{"formula": "NbWS4", "case": "sheet, strained +4% along both in-plane axes", "xc": "DFT-PBE", "mean nearest-neighbour distance [Å]": 2.458, "vertical distance between the top and bottom atoms [Å]": 3.050, "smallest first-neighbour distance of niobium [Å]": 2.492, "longest Nb bond length in the first coordination shell [Å]": 2.532}
{"formula": "monoclinic manganese(II) metavanadate", "case": "-3% biaxial strain in (010), no Poisson relaxation", "xc": "DFT-PBEsol", "mean nearest-neighbour distance [Å]": 1.754, "smallest first-neighbour distance of manganese [Å]": 1.914, "longest Mn bond length in the first coordination shell [Å]": 2.153}
{"formula": "CoRuAl2", "sg": "P4/mmm, No. 123", "case": "uniaxially strained by +3% along [001], zero transverse strain", "xc": "DFT-PBEsol", "mean nearest-neighbour distance [Å]": 2.529, "smallest first-neighbour distance of ruthenium [Å]": 2.573, "longest Ru bond length in the first coordination shell [Å]": 2.573}
{"formula": "zirconium silicon sulfide", "sg": "P4/nmm, No. 129", "case": "+1% biaxial strain in (001), no Poisson relaxation", "xc": "DFT (LDA)", "mean nearest-neighbour distance [Å]": 2.589, "smallest first-neighbour distance of sulfur [Å]": 2.637, "longest S bond length in the first coordination shell [Å]": 2.788}
{"formula": "O2-LiCoO2", "sg": "P63mc", "case": "-2.25% biaxial strain in the (0001) plane, other dimensions held", "xc": "DFT-PBEsol", "mean nearest-neighbour distance [Å]": 1.921, "smallest first-neighbour distance of cobalt [Å]": 1.889, "longest Co bond length in the first coordination shell [Å]": 1.889}
{"formula": "ordered Sn0.2Si0.8C", "sg": "P3m1, No. 156", "case": "applied [1-100]–[11-20] shear of +2.25%", "xc": "DFT-PBE", "mean nearest-neighbour distance [Å]": 1.909, "smallest first-neighbour distance of carbon [Å]": 1.850, "longest C bond length in the first coordination shell [Å]": 2.067}
{"formula": "cubic perovskite potassium metaniobate", "case": "+2.25% biaxial strain in (001), no Poisson relaxation", "xc": "DFT-PBEsol", "mean nearest-neighbour distance [Å]": 2.182, "smallest first-neighbour distance of potassium [Å]": 2.850, "longest K bond length in the first coordination shell [Å]": 2.882}
{"formula": "CaAg", "sg": "Cmcm, No. 63", "case": "+1% biaxial strain in (001), no Poisson relaxation", "xc": "DFT (r2SCAN)", "mean nearest-neighbour distance [Å]": 3.026, "smallest first-neighbour distance of silver [Å]": 2.848, "longest Ag bond length in the first coordination shell [Å]": 3.266}
{"formula": "W2NbS5Se", "case": "sheet", "xc": "DFT-PBE", "mean nearest-neighbour distance [Å]": 2.436, "vertical distance between the top and bottom atoms [Å]": 3.296, "lattice parameter a [Å]": 3.274, "unit-cell parameter b [Å]": 17.02, "mean Nb-site bond distance (CN = 6) [Å]": 2.490}
{"formula": "Bi3Sb3Se2STe6", "case": "sheet, uniaxial strain of +4.5% in the sheet plane, transverse to the shortest primitive vector", "xc": "DFT-PBE", "mean nearest-neighbour distance [Å]": 2.936, "vertical distance between the top and bottom atoms [Å]": 7.290, "smallest first-neighbour distance of sulfur [Å]": 2.534, "longest S bond length in the first coordination shell [Å]": 2.868, "in-plane transverse strain [%]": -1.214}
{"formula": "LiAu2Sb2", "sg": "I4/mmm, No. 139", "case": "at 2 GPa", "xc": "DFT-PBE", "mean nearest-neighbour distance [Å]": 2.920}
{"formula": "LaNiAl", "sg": "P-62m, No. 189", "case": "in the unit cell of LaNiZn", "xc": "DFT-PBE", "mean nearest-neighbour distance [Å]": 2.763, "mean Al-site bond distance (CN = 12) [Å]": 3.030}
{"formula": "ditantalum silicide", "sg": "I4/mcm, No. 140", "case": "+2% biaxial strain in (100), no Poisson relaxation", "xc": "DFT (LDA)", "mean nearest-neighbour distance [Å]": 2.606, "smallest first-neighbour distance of silicon [Å]": 2.554, "longest Si bond length in the first coordination shell [Å]": 2.635}
{"formula": "sodium lanthanum titanate", "sg": "I-42m, No. 121", "case": "+2.4% biaxial strain in (100), no Poisson relaxation", "xc": "DFT-PBE", "mean nearest-neighbour distance [Å]": 2.108, "smallest first-neighbour distance of titanium [Å]": 1.984, "longest Ti bond length in the first coordination shell [Å]": 2.025}
{"formula": "ordered Sn0.5Si0.5O2", "sg": "Cmmm, No. 65", "case": "applied [001]–[010] shear of +4.5%", "xc": "DFT (r2SCAN)", "mean nearest-neighbour distance [Å]": 1.821, "smallest first-neighbour distance of tin [Å]": 2.013, "longest Sn bond length in the first coordination shell [Å]": 2.070}
{"formula": "Ni2GaAs", "sg": "Pmc2_1, No. 26", "case": "applied [010]–[001] shear of +1.5%", "xc": "DFT-PBE", "mean nearest-neighbour distance [Å]": 2.362, "smallest first-neighbour distance of gallium [Å]": 2.383, "longest Ga bond length in the first coordination shell [Å]": 2.567}